First-principles data

An O atom (bonded to 2 In and 1 Ga; to 3 In and 1 Ga without the defect; 3.94 Å from the defect) at interstitial H (charge -1; as a hydroxyl; nearest metals Ga at 2.5 Å, In at 2.7 Å, In at 2.8 Å, In at 3.0 Å and In at 3.1 Å) in amorphous InGaO_x (In/Ga = 2/1) was studied in DFT-r2SCAN (remark: such values missed their lab check; a learned potential made the glass; it may ionize in a larger cell; metals trap two of the electrons, and in HSE06 such forms are almost never as stable as charge +1; includes a lasting rearrangement of the glass), where its NQCC C_Q for ¹⁷O equals 5.05 MHz and its electric field gradient asymmetry parameter equals 0.24. Within DFT-r2SCAN, an O atom (bonded to 2 In and 1 Ga; 3.63 Å from the defect) at an O vacancy holding two H (charge +2; as one H on metal and a hydroxyl; the missing O was bonded to 3 In and 1 Ga; nearest metals Ga at 2.0 Å, In at 2.1 Å, In at 2.2 Å, In at 2.4 Å and In at 3.6 Å) in amorphous InGaO_x (In/Ga = 3/1) (remark: such values missed their lab check; a learned potential made the glass) is found to have a NQCC C_Q for ¹⁷O of 5.86 MHz and an electric field gradient asymmetry parameter of 0.33. An O atom (bonded to 4 In; 2.93 Å from the defect) at an O vacancy holding one H (charge +1; as H on metal; the missing O was bonded to 2 In and 1 Ga; nearest metals In at 1.8 Å, In at 2.2 Å, Ga at 2.8 Å, In at 3.2 Å and In at 3.6 Å) in a-In–Ga–Zn–O with cation ratio In:Ga:Zn = 10:1:1 was studied in HSE06 on r2SCAN geometries (remark: such values missed their lab check; a learned potential made the glass), where its NQCC C_Q for ¹⁷O equals -1.89 MHz. Within LAK on r2SCAN geometries, an O atom (bonded to 4 In at 2.23 to 2.30 Å) in a-In–Ga–Zn–O with cation ratio In:Ga:Zn = 3:1:1 (defect-free quenched configuration #7) (remark: such values missed their lab check; a learned potential made the glass) is found to have a NQCC C_Q for ¹⁷O of 2.38 MHz. Within HSE06 on r2SCAN geometries, an O atom (neighbours Ga at 1.90 Å (which has 4 O), Ga at 1.97 Å (3 O), In at 2.12 Å (6 O); 2.34 Å from the defect) at an O vacancy with one H 2.9 Å away (charge -1; as H on metal; the missing O was bonded to 4 Ga; the metals nearest to the vacant site are Ga at 1.4 Å, Ga at 1.5 Å, Ga at 2.4 Å, Ga at 3.5 Å and Ga at 3.8 Å) in amorphous InGaO_x (In/Ga = 1/5) (remark: such values missed their lab check; a learned potential made the glass; metals trap two of the electrons, and in HSE06 such forms are almost never as stable as charge +1) is found to have a NQCC C_Q for ¹⁷O of 6.65 MHz and an electric field gradient asymmetry parameter of 0.51. Within LAK on r2SCAN geometries, an O atom (bonded to 3 Ga; 1.84 Å from the defect) at an O vacancy holding two H (charge +2; as one H on metal and a hydroxyl; the missing O was bonded to 3 Ga; nearest metals Ga at 1.9 Å, Ga at 2.3 Å, Ga at 2.5 Å, Ga at 2.7 Å and Ga at 2.9 Å) in Ga2O3 with an amorphous structure (remark: such values missed their lab check; a learned potential made the glass) is found to have a NQCC C_Q for ¹⁷O of 4.02 MHz. Within HSE06 on r2SCAN geometries, an O atom (bonded to 3 In; to 4 In without the defect; 3.08 Å from the defect) at an O vacancy holding one H (charge -1; as H on metal; the missing O was bonded to 2 In, 1 Ga and 1 Zn; nearest metals In at 1.7 Å, Ga at 1.8 Å, Zn at 2.3 Å, In at 2.5 Å and Zn at 3.8 Å) in a-In–Ga–Zn–O with cation ratio In:Ga:Zn = 4:1:1 (remark: such values missed their lab check; a learned potential made the glass; metals trap two of the electrons, and in HSE06 such forms are almost never as stable as charge +1) is found to have a NQCC C_Q for ¹⁷O of 1.92 MHz. An O atom (bonded to 3 In; 3.89 Å from the defect) at interstitial H (charge -1; as a hydroxyl; nearest metals Zn at 2.4 Å, In at 2.6 Å, In at 2.9 Å, In at 3.0 Å and In at 3.0 Å) in amorphous In-Zn oxide (In:Zn = 5:1) was studied in HSE06 on r2SCAN geometries (remark: such values missed their lab check; a learned potential made the glass; the structure isn't a minimum in HSE06; it may ionize in a larger cell; metals trap two of the electrons, and in HSE06 such forms are almost never as stable as charge +1; includes a lasting rearrangement of the glass), where its NQCC C_Q for ¹⁷O equals 5.15 MHz. Within LAK on r2SCAN geometries, an O atom (bonded to 3 In and 1 Zn; 3.13 Å from the defect) at interstitial H (charge -1; as H on metal; nearest metals Zn at 1.7 Å, In at 1.9 Å, Zn at 2.9 Å, Zn at 3.3 Å and Zn at 3.4 Å) in amorphous InZnO_x (In/Zn = 1/1) (remark: such values missed their lab check; a learned potential made the glass; usually not the lowest form at this charge; includes a lasting rearrangement of the glass) is found to have a NQCC C_Q for ¹⁷O of -1.30 MHz. Within HSE06 on r2SCAN geometries, an O atom (bonded to 2 In and 2 Zn; 3.01 Å from the defect) at an O vacancy (charge 0; the missing O was bonded to 1 In and 3 Zn; nearest metals Zn at 1.6 Å, Zn at 1.8 Å, Zn at 1.8 Å, In at 2.6 Å and Zn at 3.1 Å) in amorphous InZnO_x (In/Zn = 1/3) (remark: such values missed their lab check; a learned potential made the glass; the sign means little, as η is near 1) is found to have a NQCC C_Q for ¹⁷O of 1.35 MHz. An O atom (bonded to 3 Ga; 2.84 Å from the defect) at an O vacancy (charge +2; the missing O was bonded to 2 Ga and 1 Zn; nearest metals Ga at 2.1 Å, Ga at 2.5 Å, Zn at 2.6 Å, Ga at 2.9 Å and Ga at 3.3 Å) in amorphous Ga-Zn oxide (Ga:Zn = 5:1) was studied in HSE06 on r2SCAN geometries (remark: such values missed their lab check; a learned potential made the glass; includes a lasting rearrangement of the glass), where its NQCC C_Q for ¹⁷O equals 6.62 MHz. An O atom (bonded to 1 In and 3 Ga; 2.64 Å from the defect) at interstitial H (charge +1; as a hydroxyl; nearest metals Ga at 2.3 Å, In at 2.6 Å, Ga at 2.8 Å, Ga at 2.8 Å and Ga at 2.9 Å) in a-In–Ga–Zn–O with cation ratio In:Ga:Zn = 1:2:1 was studied in DFT-r2SCAN (remark: such values missed their lab check; a learned potential made the glass), where its NQCC C_Q for ¹⁷O equals 2.04 MHz and its electric field gradient asymmetry parameter equals 0.35. Within HSE06 on r2SCAN geometries, an O atom (bonded to 3 In and 1 Ga; 3.54 Å from the defect) at an O vacancy (charge +2; the missing O was bonded to 1 In and 2 Ga; nearest metals Ga at 1.8 Å, Ga at 2.3 Å, In at 2.5 Å, In at 3.1 Å and In at 3.4 Å) in amorphous InGaO_x (In/Ga = 1/1) (remark: such values missed their lab check; a learned potential made the glass) is found to have a NQCC C_Q for ¹⁷O of 2.94 MHz. Within DFT-r2SCAN, an O atom (bonded to 2 Ga and 1 Zn; 3.31 Å from the defect) at interstitial H (charge -1; as H on metal; nearest metals Zn at 1.6 Å, Zn at 1.7 Å, Zn at 2.8 Å, Zn at 2.8 Å and Ga at 2.9 Å) in amorphous In-Ga-Zn oxide (In:Ga:Zn = 1:3:6) (remark: such values missed their lab check; a learned potential made the glass; usually not the lowest form at this charge; includes a lasting rearrangement of the glass; the sign means little, as η is near 1) is found to have a NQCC C_Q for ¹⁷O of 4.42 MHz and an electric field gradient asymmetry parameter of 0.96. An O atom (bonded to 1 In and 2 Ga; 2.50 Å from the defect) at interstitial H (charge -1; as H on metal; nearest metals Ga at 1.5 Å, Ga at 2.6 Å, Ga at 2.6 Å, In at 2.9 Å and Zn at 3.2 Å) in amorphous In-Ga-Zn oxide (In:Ga:Zn = 1:4:1) was studied in DFT-r2SCAN (remark: such values missed their lab check; a learned potential made the glass; usually not the lowest form at this charge; includes a lasting rearrangement of the glass), where its NQCC C_Q for ¹⁷O equals 5.52 MHz and its electric field gradient asymmetry parameter equals 0.67. An O atom (bonded to 1 In and 2 Ga; 3.67 Å from the defect) at interstitial H (charge +1; as a hydroxyl; nearest metals Ga at 2.4 Å, In at 2.6 Å, Zn at 2.7 Å, Ga at 2.9 Å and Zn at 3.4 Å) in InGaZnO4 in a low-density amorphous state at 5.24 g/cm³ was studied in DFT-r2SCAN (remark: such values missed their lab check; a learned potential made the glass), where its NQCC C_Q for ¹⁷O equals 5.97 MHz and its electric field gradient asymmetry parameter equals 0.26. An O atom (bonded to 4 Zn; 3.76 Å from the defect) at interstitial H (charge -1; as a hydroxyl; nearest metals Zn at 2.2 Å, Zn at 2.2 Å, Zn at 2.6 Å, In at 2.7 Å and In at 2.9 Å) in amorphous InZnO_x (In/Zn = 1/2) was studied in HSE06 on r2SCAN geometries (remark: such values missed their lab check; a learned potential made the glass; it may ionize in a larger cell; metals trap two of the electrons, and in HSE06 such forms are almost never as stable as charge +1), where its NQCC C_Q for ¹⁷O equals 1.01 MHz. An O atom (bonded to 1 Ga and 2 Zn; 2.36 Å from the defect) at interstitial H (charge -1; as a hydroxyl; nearest metals Zn at 2.4 Å, Zn at 2.4 Å, Zn at 2.6 Å, Zn at 2.7 Å and Zn at 3.2 Å) in amorphous GaZnO_x (Ga/Zn = 1/1) was studied in HSE06 on r2SCAN geometries (remark: such values missed their lab check; a learned potential made the glass; metals trap two of the electrons; includes a lasting rearrangement of the glass), where its NQCC C_Q for ¹⁷O equals 4.78 MHz. Within HSE06 on r2SCAN geometries, an O atom (bonded to 4 In; 3.83 Å from the defect) at interstitial H (charge +1; as a hydroxyl; nearest metals In at 2.5 Å, In at 2.6 Å, In at 2.6 Å, In at 3.0 Å and In at 3.4 Å) in In2O3 with an amorphous structure (remark: such values missed their lab check; a learned potential made the glass; the sign means little, as η is near 1) is found to have a NQCC C_Q for ¹⁷O of -2.63 MHz. An O atom (bonded to 2 Ga and 2 Zn at 1.91 to 2.16 Å) in a-In–Ga–Zn–O with cation ratio In:Ga:Zn = 2:1:2 (defect-free quenched configuration #7) was studied in r2SCAN with semicore states (remark: such values missed their lab check; a learned potential made the glass), where its NQCC C_Q for ¹⁷O equals 1.66 MHz. Within LAK on r2SCAN geometries, an O atom (bonded to 2 In and 2 Zn; 2.96 Å from the defect) at interstitial H (charge -1; as a hydroxyl; nearest metals Zn at 2.4 Å, Zn at 2.4 Å, Zn at 2.4 Å, Ga at 2.6 Å and In at 2.7 Å) in a-In–Ga–Zn–O with cation ratio In:Ga:Zn = 5:1:6 (remark: such values missed their lab check; a learned potential made the glass; it may ionize in a larger cell; metals trap two of the electrons, and in HSE06 such forms are almost never as stable as charge +1; includes a lasting rearrangement of the glass; the sign means little, as η is near 1) is found to have a NQCC C_Q for ¹⁷O of 2.22 MHz. Within LAK on r2SCAN geometries, an O atom (bonded to 2 Ga and 1 Zn; 3.56 Å from the defect) at interstitial H (charge -1; as a hydroxyl; nearest metals Ga at 2.4 Å, Zn at 2.5 Å, Zn at 3.1 Å, Ga at 3.1 Å and Zn at 3.2 Å) in amorphous GaZnO_x (Ga/Zn = 2/1) (remark: such values missed their lab check; a learned potential made the glass; it may ionize in a larger cell; metals trap two of the electrons) is found to have a NQCC C_Q for ¹⁷O of 4.82 MHz. An O atom (bonded to 2 Ga and 1 Zn; 2.43 Å from the defect) at interstitial H (charge -1; as H on metal; nearest metals Zn at 1.6 Å, Ga at 1.7 Å, Ga at 3.5 Å, In at 3.5 Å and In at 3.6 Å) in a-In–Ga–Zn–O with cation ratio In:Ga:Zn = 1:1:2 was studied in DFT-r2SCAN (remark: such values missed their lab check; a learned potential made the glass; usually not the lowest form at this charge), where its NQCC C_Q for ¹⁷O equals 5.49 MHz and its electric field gradient asymmetry parameter equals 0.52. An O atom (bonded to 4 Zn; 3.16 Å from the defect) at an O vacancy (charge 0; the missing O was bonded to 1 In and 3 Zn; nearest metals In at 1.4 Å, Zn at 1.9 Å, Zn at 2.0 Å, Zn at 2.2 Å and Zn at 3.2 Å) in a-In–Ga–Zn–O with cation ratio In:Ga:Zn = 2:1:3 was studied in DFT-r2SCAN (remark: such values missed their lab check; a learned potential made the glass), where its NQCC C_Q for ¹⁷O equals 2.28 MHz and its electric field gradient asymmetry parameter equals 0.70.